Calculated properties

According to transition-state theory on rev-vdW-DF2//r2SCAN+rVV10 (no better than guessing on published processes), the initial uptake of HfCl4 after the inhibitor pentanenitrile (100 Pa; a layer with a one-molecule gap in each cell wherever it stays) on pristine Ru(0001) compared to a-HfO2 with a surface OH density of 6.7 per nm² (10 Pa precursor partial pressure) (remark: this method missed its lab check on sticking probabilities; first steps on ideal surfaces, not a film's selectivity; one patch of a glass that a learned potential made; this approach missed its lab check on selectivity; uptake on HfO2 may be too high; uptake on Ru(0001) may be too high) has a log10[uptake rate on Ru(0001) / uptake rate on HfO2] at 150 °C of 0.0, a log10[uptake rate on Ru(0001) / uptake rate on HfO2] at 250 °C of 0.0 and a log10[uptake rate on Ru(0001) / uptake rate on HfO2] at 350 °C of 0.0.